Simulation summary

amorphous SiO₂ surface with 1.4 free OH/nm², etch step (*O)3SiF + HF(g) + NH3(g) → (*O)2SiF2 + *OH + NH3(g) (HF breaking the Si-O back bond, with NH3 as the proton's relay), cleavage of the 1.65 Å bond of the Si initially coordinated by F at 1.58 Å and O at 1.63, 1.63 and 1.65 Å, cell area 1.45 nm² | rev-vdW-DF2//r2SCAN+rVV10 (remark: not checked against measurements; one patch of a glass that a learned potential made; one site of one small amorphous model; the surface is metastable, as it has a lower form) | total adsorption energy of the two co-adsorbed reactants (negative for exothermic adsorption) -1.24 eV | ΔE_rxn with reactants and products at infinite separation -1.79 eV | reaction energy ΔE at the most favourable site found (isolated reactants to isolated products) -1.83 eV | relative energy of the adsorbed product state (separated reactants = 0) -2.37 eV | desorption energy of the gas-phase product 0.58 eV
amorphous Si₃N₄ functionalized with NH₂ (4.3/nm²) and NH (4.3/nm²), etch step (*N)3Si(OH) + H2O(g) + H2O(g) → (*N)2Si(OH)2 + *NH + H2O(g) (H2O breaking the Si-N back bond, with a second H2O as the proton's relay), cleavage of the 1.75 Å bond of the Si initially coordinated by O at 1.65 Å and N at 1.74, 1.75 and 1.77 Å, cell area 1.16 nm² | rev-vdW-DF2//r2SCAN+rVV10 (remark: not checked against measurements; one patch of a glass that a learned potential made; one site of one small amorphous model; the surface is metastable, as it has a lower form) | total adsorption energy of the two co-adsorbed reactants (negative for exothermic adsorption) -1.18 eV | reaction energy ΔE at the most favourable site found (isolated reactants to isolated products) -0.64 eV
amorphous Al2O3 with 7.2 F per nm², etch step *AlF + *O + HF(g) + HF(g) → *AlF-F + *O-H + HF(g) (HF splitting its H-F bond over AlF and O, with a second HF as the proton's relay), at a site with one Al that starts bonded to F at 1.78, O at 1.80, O at 1.88, O at 1.88 and O at 1.88 Å, 1.11 nm² cell | r2SCAN+rVV10 (remark: not checked against measurements; one patch of a glass that a learned potential made; one site of one small amorphous model; the surface is metastable, as it has a lower form) | total adsorption energy of the two co-adsorbed reactants (negative for exothermic adsorption) -2.21 eV | ΔE_rxn with reactants and products at infinite separation -1.09 eV | relative energy of the adsorbed product state (separated reactants = 0) -2.01 eV
Si(110), with one H on each top Si atom, etch step (*Si)(*SiH)Si(OH)2 + H2O(g) + NH3(g) → (*Si)Si(OH)3 + *SiH2 + NH3(g) (H2O breaking the Si-Si chain bond, with NH3 as the proton's relay; once the site has reacted with 1 H2O), 1.25 nm² cell | rev-vdW-DF2//r2SCAN+rVV10 (remark: not checked against measurements) | total adsorption energy of the two co-adsorbed reactants (negative for exothermic adsorption) -0.97 eV